The etch step *Zr + *OH + HF(g) + H2O(g) → *Zr-F + H2O(g) + H2O(g) (HF turning OH into H2O, with H2O as the proton's relay) on monoclinic ZrO$_{2}$($\bar{1}$11) hydroxylated with 2.3 terminal and 2.3 bridging OH plus 2.3 H$_{2}$O per nm² (cell area 1.33 nm²) was studied in RPBE//r2SCAN+rVV10 (remark: not checked against measurements; a better way to the gas may need less), where its desorption energy of both gaseous products equals 0.71 eV.